Computed values

DFT-r2SCAN run on a-InGaZnO (In:Ga:Zn = 4:2:3), O atom (bonded to 4 In; 3.34 Å from the defect) at an O vacancy holding one H (charge +1; as H on metal; the missing O was bonded to 2 In and 2 Zn; nearest metals Zn at 1.8 Å, Zn at 1.9 Å, In at 2.0 Å, In at 2.6 Å and In at 3.7 Å) (remark: such values missed their lab check; a learned potential made the glass) finished: C_Q(¹⁷O) = 2.54 MHz, asymmetry parameter η of the electric field gradient tensor = 0.49